Computed values

When C15H9F5N2O2SSe [P-1] is calculated with r2SCAN+rVV10, the mean Bader basin volume V_Bader of C is 10.3 Å³, the mean Bader basin volume V_Bader of H is 5.7 Å³, the mean Bader basin volume V_Bader of O is 16.8 Å³, the mean Bader basin volume V_Bader of N is 11.1 Å³, the mean Bader basin volume V_Bader of Se is 30.4 Å³ and the mean Bader basin volume V_Bader of S is 4.1 Å³.
When Fe2Ge [I4/mmm] is calculated with r2SCAN, the mean Bader basin volume V_Bader of Fe is 11.5 Å³ and the mean Bader basin volume V_Bader of Ge is 15.0 Å³.
We ran r2SCAN+rVV10 on Cs2ZnI4 [Pnma] and found that its mean Bader basin volume V_Bader of Cs is 41.6 Å³, its mean Bader basin volume V_Bader of Zn is 15.2 Å³ and its mean Bader basin volume V_Bader of I is 54.2 Å³.
We ran r2SCAN+rVV10 on K2AsBr5 [I4mm] and found that its mean Bader basin volume V_Bader of K is 23.1 Å³, its mean Bader basin volume V_Bader of As is 18.8 Å³ and its mean Bader basin volume V_Bader of Br is 38.3 Å³.
We ran r2SCAN+U on AcCuIrO5 [P-1] and found that its mean Bader basin volume V_Bader of Cu is 10.0 Å³, its mean Bader basin volume V_Bader of Ac is 20.7 Å³, its mean Bader basin volume V_Bader of Ir is 11.3 Å³ and its mean Bader basin volume V_Bader of O is 11.8 Å³.
We ran r2SCAN on Zr2PtIn [P4/mmm] and found that its mean Bader basin volume V_Bader of Zr is 15.7 Å³, its mean Bader basin volume V_Bader of Pt is 23.4 Å³ and its mean Bader basin volume V_Bader of In is 25.5 Å³.
When La5Pd2Ga [I4/mcm] is calculated with r2SCAN, the mean Bader basin volume V_Bader of La is 26.8 Å³, the mean Bader basin volume V_Bader of Pd is 29.1 Å³ and the mean Bader basin volume V_Bader of Ga is 35.4 Å³.
We ran r2SCAN on NpBPO [Pmc21] and found that its mean Bader basin volume V_Bader of Np is 22.8 Å³, its mean Bader basin volume V_Bader of B is 6.6 Å³, its mean Bader basin volume V_Bader of P is 24.2 Å³ and its mean Bader basin volume V_Bader of O is 13.4 Å³.
When CaAl2Si2O8 [P21] is calculated with r2SCAN, the mean Bader basin volume V_Bader of Ca is 12.8 Å³, the mean Bader basin volume V_Bader of Al is 3.5 Å³, the mean Bader basin volume V_Bader of Si is 2.8 Å³ and the mean Bader basin volume V_Bader of O is 18.2 Å³.
When MgRh2Pt8 [C2/m] is calculated with r2SCAN, the mean Bader basin volume V_Bader of Mg is 4.8 Å³, the mean Bader basin volume V_Bader of Rh is 13.6 Å³ and the mean Bader basin volume V_Bader of Pt is 16.6 Å³.
When Gd2AuAl6Si4 [R-3m] is calculated with r2SCAN, the mean Bader basin volume V_Bader of Gd is 18.6 Å³, the mean Bader basin volume V_Bader of Au is 38.6 Å³, the mean Bader basin volume V_Bader of Al is 8.0 Å³ and the mean Bader basin volume V_Bader of Si is 33.4 Å³.
We ran r2SCAN on KPdSn [C2/m] and found that its mean Bader basin volume V_Bader of K is 25.6 Å³, its mean Bader basin volume V_Bader of Pd is 24.8 Å³ and its mean Bader basin volume V_Bader of Sn is 38.5 Å³.
We ran r2SCAN on Sc2Ru5SiB2 [P4/mbm] and found that its mean Bader basin volume V_Bader of Sc is 9.5 Å³, its mean Bader basin volume V_Bader of Ru is 16.3 Å³, its mean Bader basin volume V_Bader of Si is 11.7 Å³ and its mean Bader basin volume V_Bader of B is 7.8 Å³.
We ran r2SCAN on FeCo7 [Fmmm] and found that its mean Bader basin volume V_Bader of Fe is 10.6 Å³ and its mean Bader basin volume V_Bader of Co is 11.0 Å³.
When CuAg3Au4 [I4/mmm] is calculated with r2SCAN, the mean Bader basin volume V_Bader of Cu is 11.9 Å³, the mean Bader basin volume V_Bader of Ag is 15.6 Å³ and the mean Bader basin volume V_Bader of Au is 18.7 Å³.
When Ni3Sn [Fm-3m] is calculated with r2SCAN, the mean Bader basin volume V_Bader of Ni is 11.7 Å³ and the mean Bader basin volume V_Bader of Sn is 15.2 Å³.